{"formula": "amorphous SiO2 with a methylated surface, used as a model of SiOCH, having 2.8 Si-CH3 and 1.4 OH per square nanometer", "case": "reaction [C4H10O3Si]H* + RuO4 → [C4H10O3Si]ORuO2(OH)* at a full inhibitor layer of butyltrihydroxysilane (bound by Si(nBu)(OH)3 → SiC4H11O3* + H*; 2.8 per nm²), surface cell area 1.45 nm², p = 10 Pa", "xc": "transition-state theory on HSE06-D3(BJ)//r2SCAN+rVV10", "remark": "not checked against measurements; an unconfirmed saddle; its electronic state is in doubt; one patch of a glass that a learned potential made; the product can fall back, so it assumes a further step that takes 1 s; the slab may have a lower form; with estimated vibrations", "lg(r_net / s⁻¹) per site, competing pathways excluded, T = 150 °C": -4.1, "lg(r_net / s⁻¹) per site, competing pathways excluded, T = 250 °C": -3.1, "lg(r_net / s⁻¹) per site, competing pathways excluded, T = 350 °C": -2.5}
{"formula": "a-In–Ga–Zn–O with cation ratio In:Ga:Zn = 2:1:1", "case": "O atom (bonded to 1 In and 2 Ga; 3.60 Å from the defect) at interstitial H (charge +1; as a hydroxyl; nearest metals Ga at 2.5 Å, In at 2.6 Å, In at 2.6 Å, Zn at 2.8 Å and In at 2.9 Å)", "xc": "LAK on r2SCAN geometries", "remark": "such values missed their lab check; a learned potential made the glass", "oxygen-17 quadrupolar coupling C_Q [MHz]": 4.75}
{"formula": "rock-salt AlN doped with 8.33 at.% In (cation basis)", "case": "zero pressure, one Al44In4N48 SQS", "xc": "HSE06 on r2SCAN+rVV10 geometries", "remark": "the same calculation in r2SCAN+rVV10 missed its lab check", "ΔE vs. wurtzite (B4) [meV per formula unit]": 404.7}
{"formula": "bare C54-TiSi2(001)", "case": "reaction HfCl4 → HfCl3* + Cl* at a full inhibitor layer of acetylacetone (enol) (bound by Hacac → C5H7O2* + H*; 2.6 per nm²), 1.57 nm² cell, gas at 10 Pa", "xc": "transition-state theory on r2SCAN+rVV10", "remark": "not checked against measurements; an unconfirmed saddle; other bonds change too; the inhibitors move aside, over an unknown barrier; the product can fall back, so it assumes a further step that takes 1 s; the slab has a lower form; with estimated vibrations", "lg(r_net / s⁻¹) per site, competing pathways excluded, T = 150 °C": -14.5, "lg(r_net / s⁻¹) per site, competing pathways excluded, T = 250 °C": -14.3, "lg(r_net / s⁻¹) per site, competing pathways excluded, T = 350 °C": -14.2}
{"formula": "clean Au(111)", "case": "ordered monolayer of the phosphonic acid C10H6F17O3P (R-PO(OH)2 → RPO3H* + ½ H2, R = 1H,1H,2H,2H-perfluorodecyl), surface density 2.29 molecules per nm², 1 in each cell", "xc": "rev-vdW-DF2", "remark": "not checked against measurements; without the herringbone reconstruction", "energy change per molecule on reaction of the gas with the uncoated surface (negative if energy is released) [eV]": -1.00, "ΔE_rxn per unit area (vs uncoated surface + gas, negative if exothermic) [eV/nm²]": -2.3, "substrate work function before coating [eV]": 5.48}
{"formula": "hydrogen-terminated silicon (111) surface (one H per topmost atom) after uptake of 0.9 HF per square nanometer", "case": "recoil ejection of SiF from the surface, 9.024 eV of recoil energy imparted along the outward normal to the entire SiF moiety, attached via 3 Si–Si bonds with its Si lying 1.63 Å beneath the topmost atom, 1.15 nm² simulation cell, 0 K, single run", "xc": "r2SCAN molecular dynamics", "kinetic energy of SiF along the surface normal at t = 8.76 fs [eV]": 8.22, "kinetic energy of SiF along the surface normal at t = 17.76 fs [eV]": 6.26, "kinetic energy of SiF along the surface normal at t = 29.76 fs [eV]": 3.79, "kinetic energy of SiF along the surface normal at t = 43.26 fs [eV]": 2.08, "kinetic energy of SiF along the surface normal at t = 62.76 fs [eV]": 1.24, "kinetic energy of SiF along the surface normal at t = 88.26 fs [eV]": 0.73}
{"formula": "rutile GeO2", "case": "vacancy on the Ge sublattice adjacent to interstitial H, q = -2, S = 1/2, approximate Cs symmetry", "xc": "HSE06", "combined contribution of all germanium atoms to the net spin magnetisation [electrons]": -0.02, "combined contribution of all hydrogen atoms to the net spin magnetisation [electrons]": 0.00, "combined contribution of all oxygen atoms to the net spin magnetisation [electrons]": 1.02}
{"formula": "AlP", "sg": "F-43m", "case": "Sb_Al at the ISF on the (111) plane, in the q = 0 charge state", "xc": "HSE06 on r2SCAN geometries (VASP)", "remark": "not checked against measurements", "E_seg at the site nearest the fault plane, negative for binding [eV]": -0.218}
{"formula": "Ti", "sg": "P63/mmc", "case": "S replacing Ti at the I2 fault, (0001) plane,", "xc": "r2SCAN", "remark": "this method probably overstates the magnetism", "magnetic moment of S at the site nearest the fault plane [Bohr magnetons]": 0.00}
{"formula": "Si0.5Ge0.5(100)-(2×1), with one H on each dimer atom, after adsorbing 2.4 HF per nm²", "case": "1.23 nm² cell", "xc": "r2SCAN+rVV10", "remark": "a rebuilt layer, which a real surface needn't reach; one random arrangement of the alloy", "average Bader charge before modification on lifted surface Si bonded to 3 added F [e]": 0.76, "average Bader charge after modification on lifted surface Si bonded to 3 added F [e]": 2.56}
{"formula": "a free-standing (100) film of 6 cation layers cut from antipolar orthorhombic (Pbca) Hf0.5Zr0.5O2", "case": "indexed on a 10.0 × 5.2 × 5.1 Å cell, Hf and Zr in alternate planes, at -1.5% biaxial strain, bare", "xc": "HSE06 on r2SCAN+rVV10 geometries", "remark": "not checked against measurements; the k-mesh can miss a band edge", "χ (from bulk CBM, face with higher E_vac) [eV]": 3.12, "depth of the bulk conduction band minimum below vacuum on the lower-vacuum-level side [eV]": 2.80}
{"formula": "InGaZnO4", "sg": "P2/m", "case": "Li on Zn's site next to interstitial F, with its cations ordered, in its lowest form at each charge", "xc": "r2SCAN", "remark": "not checked against measurements", "relaxation volume in charge state -1 with the Fermi level at the valence band maximum [Å³]": 5.5, "relaxation volume ΔV_rel of the -1 charge state, Fermi energy at the conduction band edge [Å³]": 2.3}